HSE06 on r²SCAN+rVV10 geometries run on a free-standing (101) film of 8 cation layers cut from polar orthorhombic (Pca21) ZrO2, polar axis c, with 3 × (O replaced by NH) on each face per 37 Å² cell, faces named by its polarization as cut (remark: not checked against measurements; the film left that phase as it relaxed, and what it became depends on the search) finished: slab excess energy over the bulk crystal and isolated NH3 and H2O at 0 K, divided by the combined area of both faces = 2.785 J/m2, relative energy ΔE with the bulk m-phase (P21/c) and isolated NH3 and H2O at 0 K as reference states = 868.4 meV per cation, ΔE per O → NH substitution vs. the bare slab (NH3 in, H2O out, negative if favorable) = 0.777 eV
PBEsol on r²SCAN+rVV10 geometries run on polar o-phase (Pca21) HfO2 (111) film with 5 layers of metal ions and vacuum on both sides, polar axis c, with 2 × (F⁻ added on the positive face and O replaced by F on the negative face) per 45 Å² cell (remark: not checked against measurements; includes the effect of the field from its faces' net charge) finished: slab excess energy over the bulk crystal and isolated HF and H2O at 0 K, divided by the combined area of both faces = 0.444 J/m2, relative energy ΔE with the bulk m-phase (P21/c) and isolated HF and H2O at 0 K as reference states = 184.5 meV per cation, energy change ΔE on adding charges to the faces of the bare film by uptake of HF and loss of H2O (per pair, negative when favoured) = -2.741 eV
r²SCAN+rVV10 run on free-standing (001) slab of tetragonal (P42/nmc) Hf0.5Zr0.5O2 with 6 cation layers, indexed on a 3.6 × 3.6 × 5.2 Å cell, Hf and Zr in alternate planes, with 1 × (O replaced by 2 Cl) on each face per 26 Å² cell (remark: not checked against measurements; the film left that phase as it relaxed, and what it became depends on the search) finished: slab excess energy over the bulk crystal and isolated HCl and H2O at 0 K, divided by the combined area of both faces = 0.641 J/m2, relative energy ΔE with the bulk m-phase (P21/c) and isolated HCl and H2O at 0 K as reference states = 265.4 meV per cation, formation energy of the Cl-substituted slab from the clean slab and HCl with loss of H2O, per O replaced by 2 Cl (negative if favourable) = -1.699 eV, unsigned vacuum potential jump ΔV_vac between opposite faces = 0.00 eV
one-shot HSE06 on r²SCAN+rVV10 orbitals and geometries run on substrate-free film with 3 layers of cations cut parallel to (010) from a theta-phase Al2O3 crystal (C2/m), indexed on a 11.8 × 2.9 × 5.6 Å cell, bare (remark: not checked against measurements; the film left that phase as it relaxed, and what it became depends on the search) finished: surface excess energy per unit area relative to the parent crystal, averaged over both sides = 1.178 J/m2, energy relative to the bulk α (corundum, R-3c) phase = 830.5 meV per cation
PBEsol on r²SCAN+rVV10 geometries run on a free-standing (0001) film of 2 cation layers cut from wurtzite (P63mc) AlN, 2×2 cell, with 3 × (OH⁻ added on the positive face and H⁺ added on the negative face) per 33 Å² cell, faces named by its polarization as cut (remark: not checked against measurements; the film left that phase as it relaxed, and what it became depends on the search; the phase may yet survive in DFT) finished: surface excess energy per unit area relative to the parent crystal and gaseous H2O at 0 K, averaged over both sides = -0.205 J/m2, formation energy from bulk wurtzite (P63mc) and free H2O molecules at 0 K = -106.6 meV per cation